PtTe [R-3m, rhombohedral], W replacing Pt (W_Pt), 1-in-14 replacement
functional: OFR2
electronic DOS in a window of about ±0.4 eV centered on the Fermi energy: 0.463 states/eV per atom

InHg2AgS4(010) [Cm, monoclinic], film 10.3 angstroms in thickness
functional: r²SCAN
computed lowest direct bandgap: 1.195 eV

ZrHfB4 [P6/mmm, hexagonal]
functional: r²SCAN
electronic DOS in a window of about ±0.4 eV centered on the Fermi energy: 0.089 states/eV per atom

In3Ti5 [Cmmm, orthorhombic], Sn replacing In (Sn_In) (next to 4 In and 8 Ti), 1-in-12 replacement
functional: PBEsol+DMFT
maximum long-time d-shell magnetic moment in the paramagnetic phase: 0.522 Bohr magnetons
largest unscreened (instantaneous) d-shell local moment: 1.719 Bohr magnetons